First-principles data

Calculations on GaBNP (P3m1) with r²SCAN yield a D_calc of 4.302 g/cm³, an average distance from each atom to its closest neighbor of 1.813 Å, a lattice parameter a of 3.220 Å, a unit cell dimension c of 10.79 Å and an average distance from the B site to its first coordination shell of 1.778 Å.

With PBEsol, we obtain for PdGeTe (F-43m) (remark: doubtful) an electron-phonon coupling constant λ of 0.136.